First-principles data

With r²SCAN ΔSCF on r²SCAN+rVV10 geometries, we obtain for a Cl atom (in Cl3H2Hf2O3; bonded to Hf; accepting an H bond from O; one of 3 alike) of the adsorbed product of the step Hf-O-H* + HfCl4 → Hf-O-HfCl3* + HCl (earlier: HfCl4 binds at O-H and loses Cl as HCl, then H2O replaces the grafted group's Cl with OH, releasing HCl (three times)) on α-cristobalite SiO₂(101) with 4.9 Q³ silanols/nm² (0.61 nm⁻² coverage) (remark: not checked against measurements; the product may have lower forms) a Cl 2p3/2 core-level shift with respect to Hf-bound Cl in gaseous HfCl₄ of -1.42 eV, an initial-state term of ΔE_B(Cl 2p3/2) relative to Cl attached to Hf in HfCl₄ gas of -0.75 eV and a Cl 2p3/2 BE shift due to final-state effects, referenced to Cl bound to Hf in HfCl₄ vapor of -0.67 eV.
With r2SCAN, we obtain for a carbon–hydrogen defect pair (C_S–Hᵢ) in 2H-WS₂ (2H stacking, cell parameters taken from experiment, defect charge -1) (remark: such values missed their lab check, which had only other elements) a W 4f core-electron binding energy shift ΔCEBE referenced to defect-free bulk (initial-state model, mean of 3 atoms at a distance of 2.5 Å from the defect centre) of -0.75 eV, a S 2p core-electron binding energy shift ΔCEBE referenced to defect-free bulk (initial-state model, mean of 6 atoms at a distance of 3.1 Å from the defect centre) of -0.51 eV, an initial-state ΔBE(S 2p) vs. defect-free crystal (single atom at r = 3.3 Å from defect center) of -0.58 eV, an initial-state ΔBE(S 2p) vs. defect-free crystal (single atom at r = 3.4 Å from defect center) of -0.17 eV, a S 2p core-electron binding energy shift ΔCEBE referenced to defect-free bulk (initial-state model, mean of 2 atoms at a distance of 3.5 Å from the defect centre) of -0.17 eV and an initial-state ΔBE(W 4f) vs. defect-free crystal (single atom at r = 4.0 Å from defect center) of -0.47 eV.
With rev-vdW-DF2, we obtain for the reaction Al(CH3)2I* → Al(CH3)2* + I* on Al-terminated Al3Ta(110) (remark: this method puts whole depositions too far uphill) a reaction energy with each species adsorbed separately of 0.26 eV.
Calculations on a chromium-for-silicon substitution in β-Si₃N₄ (charge -1, spin 3/2, about Cs symmetry, nucleus: Cr with 4 N at 1.89 to 1.91 Å, part of the defect and with the most spin) with r²SCAN on HSE06 geometries (remark: transition-metal guests' couplings missed their lab check; the orbital term is left out, and may be large; in a test radical the isotropic part was over 25% off the all-electron value) yield an A_iso(⁵³Cr) of 18.6 MHz and an anisotropic hyperfine constant b of ⁵³Cr (A∥ = a + 2b) of 4.97 MHz.
With harmonic transition-state theory on RPBE//rev-vdW-DF2, we obtain for cyclo[C(CHCH₃)CHCHCHCH]* + O* → cyclo[C(CHCH₂)CHCHCHCH]* + OH* on Rh(111) a log10 k_fwd (s⁻¹ per site, unit coverages) at 200 °C of -2.0, a log10 k_fwd (s⁻¹ per site, unit coverages) at 300 °C of 0.6, a log10 k_fwd (s⁻¹ per site, unit coverages) at 400 °C of 2.4 and a base-10 logarithm of the per-site reverse rate constant in s⁻¹ at 300 °C and unit coverages of 3.4.
Calculations on an O atom (of a hydroxyl; neighbours In at 2.17 Å (which has 5 O), Zn at 2.26 Å (6 O), In at 2.27 Å (5 O); H at 0.971 Å; 0.97 Å from the defect) at interstitial H (charge +1; as a hydroxyl; nearest metals In at 2.5 Å, In at 2.6 Å, Zn at 2.7 Å, In at 2.8 Å and Zn at 2.8 Å) in amorphous multicomponent oxide with In, Ga and Zn cations in a mole ratio of 1:1:2 with r2SCAN (remark: such values missed their lab check; a learned potential made the glass) yield a NQCC C_Q for ¹⁷O of -6.44 MHz and an electric field gradient asymmetry parameter of 0.23.
With ωB97M-V/SMD//B3LYP-D4, we obtain for the second transition state in the aqueous cleavage of the Ge-F bond of Ge(OH)3-F by H2O2 (keeping its O-O bond) (3 further explicit waters, etchant at 1 mol/L, associative path; at this point: H transfer) a WBI of the Ge–F bond to the leaving group of 0.53, a partial charge on the central Ge from IAO population analysis of 1.77 e and an IAO charge on the leaving F of -0.63 e.
With r²SCAN+rVV10, we obtain for Sn-doped polar orthorhombic (Pca2_1) ZrO₂ with Sn on 3.12% of the cation sites and uncompensated vacancies on 1.56% of the O sites (zero external stress, one special quasi-random Zr₃₁SnO₆₃ cell, domain-wall-free switching with interchange of the spacer and polar layers) (remark: this method missed its lab check; real films switch at far lower fields) an ideal coercive field from the steepest point of the switching energy profile, forward of 8.8 MV/cm and an intrinsic coercive field for backward switching, from the steepest slope of the energy path of 7.8 MV/cm.
With r²SCAN+rVV10, we obtain for the band of the bend of SiH bonded to Ge and two Si (2 modes per cell) at the reacting site after the step GeH4(g) → GeH3* + H* (at the two atoms of one dimer (bare Si and bare Si)) on clean Si0.75Ge0.25(001)-2×1 (2.4 nm² per periodic cell) (remark: the product may have lower forms) an ω_harm (intensity-weighted mean) of 615 cm-1 and a harmonic band position after H → D exchange of 465 cm-1.
With r2SCAN, we obtain for randomly deposited and annealed nitrogen on BCC W(110) (surface density 7.9 atoms/nm²) (average of 2 samples, 114 Å² surface supercell) (remark: not checked against measurements) a k∥-conserving fraction of electron reflection of 0.39 and an interband reflection probability of electrons of 0.34.
Calculations on a normal Si-O bond near the amorphous SiO₂/amorphous InGaZnO₄ interface (model 2) (2.1 Å into the amorphous SiO2 from interface 1, total charge 0, reaction: Si-O + H2 → Si-H + H-O) with r²SCAN+rVV10 (remark: one path at one site in one model; may include a change elsewhere in the stack; not checked against measurements) yield a reverse reaction barrier of 0.98 eV.
Calculations on the aqueous reaction with reactants CH₃C(O)OOH and Ge(OH)(SiH₃)₃ and products CH₃COOH and Ge(OH)(SiH₃)₂(OSiH₃) (solutes in molecular (undissociated) form, 1 M in pure water, implicit solvation only) with ωB97M-V/SMD//B3LYP-D4 (remark: checked against only a few measurements) yield a ΔG at 25 °C of -444.1 kJ/mol and an E_el(products) − E_el(reactants) of -450.5 kJ/mol.
Calculations on iridium in place of aluminum at an asymmetric 52.2° Σ75 (3 4̄ 0)/(2 1̄1 10) grain boundary in IrAl with the CsCl structure (minimum-energy configuration among those tested, 1.49 antisite atoms/nm²) with PBEsol with spin–orbit coupling + Landauer transport (remark: the same calculation in r2SCAN missed its lab check on pure metals' clean boundaries; includes any change in the boundary's own structure; a lower structure may exist; may not be converged) yield a solute contribution to the specific grain boundary resistance of -0.84 fΩ m².
Calculations on P63mc 4H-SiC with 0.781% substitution of C by Sn (3.8×10²⁰ cm⁻³) (charge-neutral periodic doping, hexagonal site bonded to 4 silicon atoms, cell fixed to the undoped r2SCAN lattice, dopant site symmetry 3m, no spin-orbit interaction) with r2SCAN (remark: not checked against measurements; another form is close in energy, and other methods may prefer it) yield a shift of the lowest split CBM level upon doping of -0.101 eV, a spectral weight of the lowest sublevel of the split CBM of 30 %, a doping-induced energy shift of the second level from the bottom of the split CB edge manifold of 0.014 eV and a Bloch spectral weight of the next-to-lowest level of the split CB edge of 66 %.
With r²SCAN+rVV10, we obtain for S_Se in free-standing monolayer 2H-WSe₂ (remark: a lower bound, as the guest's own compounds aren't counted; not checked against measurements) an E^f[D^0] at the W-rich limit, with α-S as the S reservoir of -1.27 eV and an E^f[D^0] at the Se-rich limit, with α-S as the S reservoir of -0.46 eV.
Calculations on iron diffusion by exchange with a vacancy in cubic Al1 Ni1 (space group Pm3̄m) (Al sublattice, paired with V_Al, rich limits at the elemental references or the onset of spontaneous vacancy formation, other compounds not considered) with PBEsol on r²SCAN geometries (remark: the same calculation in r2SCAN missed its lab check; diffusion in real samples may be far faster) yield a diffusion activation energy at the equilibrium vacancy concentration under Ni-rich conditions of 3.28 eV and a diffusion activation energy at the equilibrium vacancy concentration under Al-rich conditions of 4.40 eV.
Calculations on gaseous B(SiH3)3 (name: tris(silyl)borane) with binary-encounter-Bethe (BEB) theory on Hartree-Fock orbitals with an ωB97M-V threshold (remark: not checked against measurements) yield a k_iz (Maxwellian, T_e = 2 eV) of 4.4e-16 m³/s, a k_iz (Maxwellian, T_e = 3 eV) of 3.7e-15 m³/s, a k_iz (Maxwellian, T_e = 5 eV) of 2.4e-14 m³/s and a k_iz (Maxwellian, T_e = 10 eV) of 1.2e-13 m³/s.
Calculations on the reaction [C4H7O]* + Hf(NMe2)4 → NMe2* + [C4H7O]Hf(NMe2)3* (Hf(NMe2)4 = tetrakis(dimethylamido)hafnium) at a full inhibitor layer of butanal (bound by butanal → C4H7O* + H*; 3.8 per nm²), less one molecule per cell, on bare C54-TiSi2(001) (1.57 nm² cell) with optB88-vdW//r²SCAN+rVV10 (remark: not checked against measurements; an unconfirmed saddle; the slab has a lower form) yield an E_TS − E(separated reactants) of -0.23 eV and an activation energy E_a referenced to the adsorbed state of 1.07 eV.
Calculations on the surface reaction H₂O* + F* ⟶ HF* + OH* on the Ir(211) slab with harmonic transition-state theory on optB88-vdW//rev-vdW-DF2 (remark: the same calculation in rev-vdW-DF2 missed its lab check on barriers; the saddle is mainly another motion than the bond's breaking) yield a log10 k_fwd (s⁻¹ per site, unit coverages) at 200 °C of 8.4, a log10 k_fwd (s⁻¹ per site, unit coverages) at 300 °C of 8.8, a log10 k_fwd (s⁻¹ per site, unit coverages) at 400 °C of 9.1 and a base-10 logarithm of the per-site reverse rate constant in s⁻¹ at 300 °C and unit coverages of 9.6.
Calculations on an isolated pair of neutral H and Mo atoms (lowest electronic state found, relative to the separate atoms) with scalar-relativistic ωB97M-V (remark: not checked against measurements) yield a V(r = 0.25 Å) of 557.2 eV, a V(r = 0.3 Å) of 386.4 eV, a V(r = 0.35 Å) of 278.1 eV, a V(r = 0.4 Å) of 203.5 eV, a V(r = 0.45 Å) of 150.2 eV and a V(r = 0.5 Å) of 111.6 eV.
Calculations on Pca2₁ HfO₂ with 6.25% Ce on the cation sites ((111)-oriented film at -3% epitaxial strain, biaxial, one Hf₃₀Ce₂O₆₄ special quasirandom structure, uniform switching through the t-phase) with PBEsol (remark: the same calculation in r2SCAN+rVV10 missed its lab check; real films switch at far lower fields) yield an ideal coercive field from the steepest point of the switching energy profile, forward of 11.6 MV/cm and an intrinsic coercive field for backward switching, from the steepest slope of the energy path of 9.7 MV/cm.
With HSE06 + Boltzmann transport with a constant mean free path, we obtain for tetragonal Ag1 Hf1 (space group P4/nmm) (at the r2SCAN equilibrium geometry) (remark: not checked against measurements) a transverse ordinary magnetoresistance Δρ/ρ_0 (three-axis mean, B × mean free path = 100 T·nm) of 0.81 %, a transverse ordinary magnetoresistance Δρ/ρ_0 (three-axis mean, B × mean free path = 1000 T·nm) of 24 %, a relative resistivity change from orbital motion in a longitudinal magnetic field, averaged over three axes at Bℓ = 100 T nm of 0.31 % and a relative resistivity change from orbital motion in a longitudinal magnetic field, averaged over three axes at Bℓ = 1000 T nm of 8.2 %.
With r2SCAN, we obtain for substitutional Cl at the O site in a-InGaZnO with In:Ga:Zn = 1:3:2 (Fermi level at the conduction-band minimum, relative to ½Cl₂ and ½O₂) (remark: a learned potential made the glass; not checked against measurements; some of its traps are shallow in r2SCAN, and may ionise in a larger cell) a standard deviation of the formation energy over sites, charge state -1 of 0.52 eV.
With LAK on r²SCAN geometries, we obtain for an O atom (bonded to 1 In and 3 Zn; 2.80 Å from the defect) at interstitial H (charge +1; as a hydroxyl; nearest metals Ga at 2.4 Å, Ga at 2.4 Å, Zn at 2.4 Å, Ga at 2.7 Å and Zn at 2.9 Å) in amorphous In-Ga-Zn oxide (In:Ga:Zn = 1:2:1) (remark: such values missed their lab check; a learned potential made the glass) a NQCC C_Q for ¹⁷O of 1.17 MHz.